Simulation summary

formula  space group  method  result  experiment
monoclinic Sc2SnTe5  Cm, no. 8  r2SCAN+rVV10  atomic volume 30.7 Å^3/atom  -
orthorhombic CCo3Si  Cmcm, no. 63  DFT-PBEsol  atomic volume 9.6 Å^3/atom  -
orthorhombic FeIr3Mn5  Cmcm, no. 63  DFT-r2SCAN  atomic volume 13.6 Å^3/atom  -
rhombohedral PbS8Sn7  R3, no. 146  r2SCAN+rVV10  volumetric mass density 5.08 g/cm3; decomposition energy (negative if stable) 52 meV atom⁻¹; E_coh per atom 3.74 eV per atom  -
triclinic Ba3P4Ru2  P-1, no. 2  DFT-r2SCAN  magnetization M 0.00 μ_B/atom  -
trigonal dichromium nitride  P-31m, no. 162  DFT-r2SCAN  elastic shear modulus 134 GPa; Young's modulus (Y) 321 GPa  Young's modulus 313.8 GPa (hexagonal)
La2TbTiO6  Pmc21  r2SCAN+U  ΔEf -3.69 eV per atom  -
trigonal Ca6Mn7NaTe14  P-3, no. 147  DFT-r2SCAN  B0 46 GPa  -